compound & symmetry & case & theory & result \\
\hline
Co3NiAl2 & Cm & - & MACE-MPA-0 (machine-learned potential) & G_Hill 55.94 GPa; Hill Young's modulus E_H 150.5 GPa; Poisson's ratio (Hill) 0.345; longitudinal sound velocity v_l (polycrystalline) 5.867 km/s; isotropic aggregate V_S 2.855 km/s; Debye temperature from elastic constants 421.0 K \\
SrCd4Ge3 & P4/mmm & - & MACE-MPA-0 (machine-learned potential) & G_Hill 13.22 GPa; Hill Young's modulus E_H 36.01 GPa; C11 64.31 GPa; C12 25.67 GPa; C13 37.83 GPa; C33 62.41 GPa \\
TiCr2Pt9 & P4/mmm & - & MACE-MPA-0 (machine-learned potential) & G_Hill 103.2 GPa; Hill Young's modulus E_H 271.1 GPa; C11 352.9 GPa; C12 188.1 GPa; C13 187.3 GPa; C33 343.8 GPa \\
GaB2NSb2 & P3m1 & - & SevenNet-0 (machine-learned potential) & G_Hill 21.73 GPa; Hill Young's modulus E_H 59.34 GPa; C11 104.3 GPa; C12 61.76 GPa; C13 49.35 GPa; C33 132.4 GPa \\
B6P5As & Cm & - & PET-MAD-S 1.6 (machine-learned potential) & G_Hill 150.2 GPa; Hill Young's modulus E_H 345.8 GPa; Poisson's ratio (Hill) 0.151; empirically predicted hardness H_V 22.68 GPa; longitudinal sound velocity v_l (polycrystalline) 10.37 km/s; isotropic aggregate V_S 6.648 km/s \\
CoRu2Ni3GeSi5 & P4mm & - & MACE-MPA-0 (machine-learned potential) & G_Hill 67.83 GPa; Hill Young's modulus E_H 179.7 GPa; Poisson's ratio (Hill) 0.325 \\
ordered Cd0.25Zn0.75S0.5Te0.5 & R3m & - & Stillinger-Weber (force field) & G_Hill 30.88 GPa; Hill Young's modulus E_H 82.73 GPa; C11 147.9 GPa; C12 73.66 GPa; C13 56.58 GPa; C33 115.2 GPa \\
Mg3N2 & P63/mmc & - & PET-OMAD-S (machine-learned potential) & G_Hill 73.20 GPa; Hill Young's modulus E_H 180.2 GPa; C11 210.5 GPa; C12 92.16 GPa; C13 48.67 GPa; C33 209.0 GPa \\
La4PdPt3Si4 & P1 & P1-ordered & PET-OMat-S (machine-learned potential) & G_Hill 26.10 GPa; Hill Young's modulus E_H 72.02 GPa; highest Gamma-point phonon wavenumber of the calculated cell 325.4 cm^-1; configurational energy (C2 ordering taken as zero) 0.035 meV atom⁻¹; Poisson's ratio (Hill) 0.380; longitudinal sound velocity v_l (polycrystalline) 4.004 km/s \\
ordered In0.4Ga0.6As & Imm2 & - & GFN1-xTB (tight binding) & G_Hill 24.07 GPa; Hill Young's modulus E_H 63.64 GPa; Poisson's ratio (Hill) 0.322; empirically predicted hardness H_V 3.635 GPa; longitudinal sound velocity v_l (polycrystalline) 4.085 km/s; isotropic aggregate V_S 2.094 km/s \\
NdSb2O4Cl & P4/mmm & - & MACE-MPA-0 (machine-learned potential) & G_Hill 20.13 GPa; Hill Young's modulus E_H 55.55 GPa; C11 165.3 GPa; C12 90.02 GPa; C13 35.88 GPa; C33 92.59 GPa \\
TiWPt2Al4 & Pmm2 & - & PET-MAD-S 1.6 (machine-learned potential) & G_Hill 75.09 GPa; Hill Young's modulus E_H 195.1 GPa; Poisson's ratio (Hill) 0.299; longitudinal sound velocity v_l (polycrystalline) 5.124 km/s; isotropic aggregate V_S 2.744 km/s; Debye temperature from elastic constants 368.4 K \\